First-principles data

Ir_Sc in cubic Sc2O3 (at the 8a Wyckoff position with 6 O nearest neighbours, average distance 2.12 Å) was studied in r²SCAN, where its Bader charge of the Ir atom (defect charge +3) equals 2.30 e, its Bader charge of the Ir atom (defect charge +2) equals 2.06 e, its Bader charge of the Ir atom (defect charge +1) equals 1.76 e, its Bader charge of the Ir atom (defect charge 0) equals 1.40 e, its Bader charge of the Ir atom (defect charge -3) equals 0.04 e and its Bader charge of the Ir atom (defect charge -4) equals -0.37 e.
Within r²SCAN, Ir on Ti's site in rhombohedral BaTiO3 (space group R3m) is found to have a Bader charge of the Ir atom (defect charge -1) of 1.51 e.